Relaxed structures from a DFT study of Si on P's site in InP (F-43m)

They can include metastable forms, forms that only their symmetry keeps from distorting, and reference structures, such as a clean host or a free molecule. Many lattices were held, and may come from another functional. Learned potentials proposed many of the starting structures, and made any amorphous part.

A supercell with the defect (32 In, 31 P and 1 Si atoms, charge -1), relaxed in r2SCAN:
64
Lattice="0 0 11.8134 0 11.8135 0 -11.8135 0 0" pbc="T T T"
In -2.936 2.962 0.018
In -5.893 5.904 0.004
In -0.01 5.891 0.016
In -2.951 8.843 0.006
In -5.912 11.806 0
P -10.326 1.467 1.488
P -4.444 1.461 1.468
P -7.385 4.429 1.478
Si -1.48 4.435 1.472
P -10.322 7.4 1.465
P -4.438 7.39 1.497
P -7.383 10.336 1.478
P -1.475 10.337 1.477
In -0.022 2.972 2.934
In -2.937 5.889 2.946
In -5.913 8.866 2.95
In -8.859 11.811 2.946
In -2.954 0.01 2.953
In -5.899 2.956 2.951
In -8.873 5.912 2.952
In -0.004 8.851 2.952
P -7.383 1.475 4.43
P -1.466 1.465 4.441
P -10.327 4.42 4.438
P -4.444 4.44 4.447
P -7.383 7.383 4.433
P -1.487 7.398 4.447
P -10.337 10.337 4.429
P -4.43 10.336 4.432
In -5.907 0.002 5.905
In -0.003 0 5.908
In -8.859 2.961 5.903
In -2.954 2.954 5.896
In -5.913 5.908 5.915
In 0 5.909 5.896
In -8.864 8.862 5.902
In -2.955 8.867 5.914
P -10.335 1.479 7.382
P -4.43 1.475 7.384
P -7.384 4.428 7.383
P -1.475 4.429 7.383
P -10.335 7.385 7.384
P -4.425 7.379 7.391
P -7.38 10.333 7.386
P -1.474 10.338 7.383
In -8.862 0.006 8.856
In -5.914 2.959 8.855
In -0.003 2.955 8.869
In -8.853 5.91 8.853
In -2.951 5.901 8.877
In -5.901 8.858 8.864
In -0.006 8.867 8.855
In -2.954 11.807 8.853
P -7.382 1.474 10.337
P -1.487 1.46 10.323
P -10.322 4.441 10.321
P -4.439 4.411 10.331
P -7.376 7.38 10.34
P -1.46 7.392 10.328
P -10.334 10.338 10.334
P -4.424 10.33 10.342
In 0.001 0.012 11.811
In -8.873 2.955 11.809
In -8.854 8.867 11.81

A supercell with the defect (32 In, 31 P and 1 Si atoms, charge -1), relaxed in HSE06:
64
Lattice="0 0 11.8134 0 11.8135 0 -11.8135 0 0" pbc="T T T"
In -2.938 2.961 0.017
In -5.895 5.903 0.004
In -0.01 5.893 0.015
In -2.951 8.843 0.007
In -5.912 11.807 0
P -10.326 1.466 1.486
P -4.444 1.46 1.468
P -7.385 4.429 1.478
Si -1.481 4.435 1.473
P -10.322 7.401 1.466
P -4.44 7.39 1.496
P -7.383 10.336 1.476
P -1.475 10.337 1.478
In -0.02 2.97 2.935
In -2.939 5.89 2.947
In -5.913 8.866 2.949
In -8.858 11.811 2.945
In -2.954 0.011 2.954
In -5.898 2.955 2.952
In -8.873 5.912 2.951
In -0.003 8.852 2.953
P -7.382 1.475 4.43
P -1.466 1.465 4.442
P -10.326 4.421 4.439
P -4.445 4.439 4.447
P -7.383 7.384 4.432
P -1.487 7.398 4.447
P -10.335 10.337 4.429
P -4.43 10.336 4.432
In -5.907 0.001 5.905
In -0.001 -0.001 5.908
In -8.857 2.962 5.904
In -2.954 2.953 5.897
In -5.912 5.908 5.914
In 0 5.908 5.895
In -8.863 8.861 5.902
In -2.954 8.866 5.915
P -10.335 1.479 7.382
P -4.431 1.475 7.385
P -7.384 4.43 7.383
P -1.476 4.429 7.384
P -10.336 7.385 7.383
P -4.425 7.379 7.391
P -7.381 10.333 7.386
P -1.474 10.338 7.382
In -8.862 0.006 8.856
In -5.913 2.959 8.855
In -0.003 2.954 8.869
In -8.854 5.909 8.853
In -2.951 5.901 8.878
In -5.901 8.857 8.865
In -0.006 8.867 8.854
In -2.954 11.806 8.854
P -7.382 1.475 10.337
P -1.487 1.461 10.322
P -10.322 4.441 10.321
P -4.44 4.412 10.331
P -7.377 7.381 10.339
P -1.461 7.393 10.328
P -10.334 10.339 10.333
P -4.424 10.33 10.342
In 0 0.011 11.811
In -8.873 2.955 11.809
In -8.855 8.867 11.809

A supercell with the defect (32 In, 31 P and 1 Si atoms, charge -1), relaxed in PBEsol:
64
Lattice="0 0 11.8134 0 11.8135 0 -11.8135 0 0" pbc="T T T"
In -2.938 2.958 0.018
In -5.893 5.902 0.005
In -0.007 5.893 0.015
In -2.951 8.841 0.009
In -5.912 11.806 -0.001
P -10.328 1.469 1.487
P -4.444 1.461 1.468
P -7.386 4.429 1.478
Si -1.482 4.437 1.471
P -10.323 7.401 1.465
P -4.437 7.387 1.499
P -7.383 10.336 1.477
P -1.475 10.338 1.478
In -0.022 2.971 2.934
In -2.938 5.89 2.95
In -5.914 8.866 2.948
In -8.859 11.812 2.944
In -2.955 0.011 2.954
In -5.899 2.956 2.951
In -8.873 5.913 2.951
In -0.004 8.852 2.953
P -7.383 1.475 4.429
P -1.465 1.467 4.44
P -10.329 4.421 4.436
P -4.445 4.439 4.447
P -7.382 7.384 4.432
P -1.488 7.398 4.446
P -10.335 10.338 4.429
P -4.43 10.335 4.432
In -5.908 0.001 5.905
In -0.002 0.001 5.907
In -8.858 2.963 5.902
In -2.955 2.953 5.897
In -5.913 5.908 5.916
In 0 5.909 5.895
In -8.864 8.862 5.902
In -2.955 8.866 5.916
P -10.335 1.48 7.381
P -4.431 1.475 7.385
P -7.384 4.429 7.383
P -1.476 4.429 7.383
P -10.336 7.385 7.384
P -4.423 7.378 7.393
P -7.38 10.332 7.387
P -1.474 10.339 7.381
In -8.862 0.007 8.855
In -5.914 2.96 8.855
In -0.003 2.954 8.868
In -8.853 5.91 8.853
In -2.95 5.899 8.879
In -5.9 8.857 8.866
In -0.008 8.867 8.854
In -2.954 11.805 8.853
P -7.382 1.475 10.337
P -1.487 1.461 10.323
P -10.323 4.442 10.321
P -4.437 4.409 10.334
P -7.376 7.379 10.341
P -1.459 7.391 10.33
P -10.334 10.338 10.333
P -4.422 10.329 10.344
In 0.001 0.011 11.81
In -8.874 2.955 11.808
In -8.854 8.868 11.809

A supercell with the defect (32 In, 31 P and 1 Si atoms, charge -1), relaxed in RPBE:
64
Lattice="0 0 11.8134 0 11.8135 0 -11.8135 0 0" pbc="T T T"
In -2.936 2.961 0.02
In -5.893 5.902 0.005
In -0.009 5.891 0.017
In -2.95 8.84 0.009
P -10.328 1.469 1.488
P -4.443 1.461 1.468
P -7.386 4.429 1.478
Si -1.481 4.436 1.471
P -10.323 7.401 1.464
P -4.438 7.387 1.499
P -7.383 10.336 1.477
P -1.475 10.338 1.478
In -0.024 2.974 2.932
In -2.936 5.888 2.948
In -5.914 8.866 2.949
In -8.859 11.812 2.945
In -2.954 0.012 2.954
In -5.898 2.956 2.951
In -8.874 5.913 2.951
In -0.004 8.851 2.952
P -7.382 1.475 4.429
P -1.465 1.467 4.44
P -10.329 4.42 4.436
P -4.444 4.44 4.447
P -7.383 7.383 4.432
P -1.488 7.398 4.446
P -10.336 10.337 4.428
P -4.43 10.336 4.432
In -5.908 0.002 5.905
In -0.001 0 5.907
In -8.858 2.962 5.902
In -2.955 2.954 5.896
In -5.913 5.91 5.915
In -0.001 5.909 5.894
In -8.864 8.862 5.901
In -2.956 8.867 5.915
P -10.335 1.48 7.382
P -4.431 1.475 7.385
P -7.384 4.429 7.383
P -1.476 4.429 7.383
P -10.336 7.385 7.383
P -4.423 7.377 7.394
P -7.38 10.332 7.387
P -1.474 10.339 7.381
In -8.862 0.007 8.855
In -5.914 2.959 8.854
In -0.004 2.955 8.869
In -8.853 5.911 8.853
In -2.95 5.899 8.88
In -5.9 8.857 8.865
In -0.007 8.867 8.854
In -2.955 11.806 8.853
P -7.382 1.475 10.337
P -1.488 1.461 10.323
P -10.323 4.442 10.321
P -4.437 4.409 10.334
P -7.375 7.379 10.341
P -1.458 7.391 10.33
P -10.334 10.339 10.333
P -4.422 10.328 10.344
In 0 0.012 11.811
In -8.874 2.955 11.808
In -8.854 8.868 11.807
In -5.912 11.806 11.811
